Simulation summary

Ti4CrMoPt2 (P4/mmm) by r²SCAN (remark: doubtful: the cells may be in different spin or electronic states, so their differences needn't come from the stated change) -> bulk modulus K 195 GPa
monoclinic Ca2Ag7AuP4 (#6), (001) in-plane biaxial strain of +2.4%, no out-of-plane cell relaxation by r²SCAN -> calculated bandgap energy 0.00 eV
Mo2CoPt2CuAl2 (P-4m2) by MACE-MPA-0 (machine-learned potential) (remark: without LO-TO splitting) -> highest Γ-point phonon frequency 330 cm⁻¹
rhombohedral AgCN (silver(I) cyanide) (#160), +1% biaxial strain parallel to (11-20) by GW (G0W0@PBEsol) -> calculated lowest direct band-gap energy E_dir 6.082 eV
monoclinic AgGa2S3Cl (#8) by PET-MAD-S 1.6 (machine-learned potential) -> volume 23.5 A^3/atom
trigonal CNb2 (#164) by LDA+SOC -> calculated bandgap energy 0.00 eV; vs measured: NbC0.5 (alloy, orthorhombic): band gap = 0 eV (a metal, no gap)
monoclinic Mg2CdZnS4 (#8) by r²SCAN -> electron band mass 0.22 m₀
HgZn3SSe3 (Cm) by PET-OMat-S (machine-learned potential) -> heat of formation -0.58 eV per atom